DFT results

According to PBEsol, Ge substituting for N (next to 4 In) in In2AlN3 [P3m1] (16.7% Ge) (remark: doubtful) has a total spin magnetic moment of the cell of 0.197 Bohr magnetons and a largest on-site spin moment of 0.036 Bohr magnetons.

At the PBE level, a neutral vacant carbon site (site 4 of 4) in ZrSi5C6 [R3, No. 146] (24 atoms/cell) shows a theoretical largest energy gap near the Fermi level of 0.687 eV and a theoretical energy gap between occupied and unoccupied states of 0.000 eV.